Compound & System & Functional & Remark & Ionization potential [eV] \\
\hline
Sb2SeTe2 & sheet, +1% biaxial strain in its plane & DFT (PBE) & - & 5.1 \\
ordered MoS$_{1.5}$Se$_{0.5}$ & freestanding sheet, ε$_{xx}$ = +1.5%, other strain components zero, x ∥ shortest lattice vector & DFT (PBE) & doubtful & 5.5 \\
ZrSnS$_4$ & freestanding sheet & DFT (PBE) & - & 6.6 \\
ordered SnSe$_{0.5}$Te$_{0.5}$ & freestanding sheet & HSE06@PBE & doubtful: the k-points may have missed a band edge, or a crossing of bands & 4.4 \\
ZrS2 & sheet, +1.5% uniaxial strain along a shortest lattice vector & PBE0@PBE & - & 7.3 \\
ordered WS$_{1.5}$Se$_{0.5}$ & freestanding sheet, uniaxial strain of +2% parallel to the shortest primitive vector & HSE06 hybrid DFT & doubtful & 5.8 \\
PbPS$_3$ & freestanding sheet, in the SnPS$_3$ lattice & DFT (PBE) & - & 6.1 \\
LaOBiS$_2$ & freestanding sheet & DFT (PBE) & - & 5.3 \\
WMoSeTe$_3$ & freestanding sheet & DFT (PBEsol) & doubtful & 5.1 \\
ordered Hf$_{0.5}$Zr$_{0.5}$O$_2$ & freestanding sheet, uniaxial strain of +2% in the sheet plane, transverse to the shortest primitive vector, no Poisson relaxation & PW91 & - & 8.1 \\
HfSn3Se6S2 & sheet, -0.75% biaxial strain in its plane & PBE0@PBE & - & 6.9 \\
ordered W$_{0.5}$Mo$_{0.5}$S$_2$ & freestanding sheet & HSE06 hybrid DFT & - & 6.2 \\
Ga4TeSeS2 & sheet, +2% biaxial strain in its plane & PBE0@PBE & doubtful & 6.7 \\
ordered SnS$_{0.5}$Se$_{1.5}$ & freestanding sheet & MS2 & doubtful & 6.1 \\
ScGe$_2$SbS$_5$ & freestanding sheet, ε$_{xx}$ = +2%, other strain components zero, x ∥ shortest lattice vector & r2SCAN meta-GGA & doubtful & 6.6 \\
CdBrI & freestanding sheet, under an in-plane biaxial strain of +1.6% & r2SCAN meta-GGA & doubtful & 7.0 \\